DFT results

With HSE06 ΔSCF on r2SCAN+rVV10 geometries, we obtain for an N atom (bonded to 2 C and Sn; one of 2 alike) of intact adsorbed Sn(NMe2)4 on amorphous SiO₂ after drying, with 1.4 free OH/nm² and exposed, strained Si centers (coverage 0.69 × 10¹⁴ cm⁻²) (remark: not checked against measurements; one small patch, and a learned potential made the glass; the surface is metastable, as it has a lower form) a core-level N 1s binding-energy shift (relative to N bonded to 2 C and Sn in gaseous Sn(NMe2)4) of 0.97 eV.

Calculations on an N atom (bonded to 2 C and W) of intact adsorbed W(NtBu)2(NMe2)2 on bare (110)-oriented molybdenum surface (coverage 0.65 × 10¹⁴ cm⁻²) with RPBE ΔSCF on r2SCAN+rVV10 geometries (remark: not checked against measurements; partly dissociated, with a bond stretched by over 18%; at best metastable, as a reacted form is lower) yield a core-level N 1s binding-energy shift (relative to N bonded to 2 C and W in gaseous W(NtBu)2(NMe2)2, after adding the adsorbate-free surface's work function) of -0.69 eV.

Calculations on an N atom (bonded to 3 Si at 1.71 to 1.93 Å; 4.2 Å from the defect's centre; 4.1 Å into the amorphous Si4O5N2 from the other interface) at a Si dangling bond (backed by two N and one O) with added O (charge -1; 2.7 Å into the amorphous Si4O5N2 from the interface) in a stack of Si4O5N2 on Si(001) with HSE06 ΔSCF (remark: atoms' shifts narrowly missed their lab check; one small model of the interface) yield a core-level N 1s binding-energy shift (relative to the same atom without the defect) of -1.63 eV.

Calculations on an N atom (bonded to 2 H and N, and to Si of the surface; donating 2 H bonds to N) of intact adsorbed N2H4 on clean (0001) surface of β-Si₃N₄ (coverage 0.67 × 10¹⁴ cm⁻²) with r2SCAN ΔSCF on r2SCAN+rVV10 geometries (remark: not checked against measurements; the surface is metastable, as it has a lower form) yield a core-level N 1s binding-energy shift (relative to N bonded to 2 H and N in gaseous N2H4) of 0.88 eV, an initial-state part of the N 1s shift (relative to N bonded to 2 H and N in gaseous N2H4) of 3.07 eV and a final-state (screening) part of the N 1s shift (relative to N bonded to 2 H and N in gaseous N2H4) of -2.19 eV.